Q: What does r²SCAN+rVV10 give for a freestanding Hf0.5Zr0.5O2 membrane with (011) faces and 8 cation layers, derived from the monoclinic P21/c polymorph (Hf and Zr in alternate planes, with 3 NH3 taken up on each face per 38 Å² cell) (remark: not checked against measurements; sensitive to the arrangement of H)?
A: The effective coordination number in cation layer 7 (counted from the face with the higher vacuum level) is 6.7 and the effective coordination number in cation layer 8 (counted from the face with the higher vacuum level) is 6.6.